First-principles data

Th2In in I4/mcm, (112) surface by DFT (r2SCAN) → workfunction 3.41 eV
Sr2InGe (10-1) in P21/m by r²SCAN+rVV10 → workfunction 2.57 eV
ThCr2Si2-type SrRh2As2 (116) by DFT (r2SCAN) → workfunction 3.48 eV
Zr2GeTe in P63/mmc, (0001) surface by DFT (r2SCAN) → workfunction 4.55 eV
SmRh3C (111) in Pm-3m by DFT (r2SCAN) → workfunction 4.26 eV
bcc Ta (110) by DFT (r2SCAN) → workfunction 4.85 eV [observed: work function = 4.8 eV (single crystal, (110) face, linear temperature fit extrapolated to 0 K, thermionic emission)]
La3Ge2Cl in Immm, (010) surface by DFT (r2SCAN) → workfunction 3.16 eV
HfMoC2 (10-12) in P63/mmc by DFT (r2SCAN) → workfunction 4.57 eV